Task: estimate the HSE result for lanthanum-site tin in hexagonal lanthana (defect charge 0, electron spin 1/2, point symmetry close to C_3v) (remark: this charge is never the stable one).
Answer: net spin on all the La atoms 0.04 electrons, net spin on all the O atoms 0.52 electrons and net spin on all the Sn atoms 0.44 electrons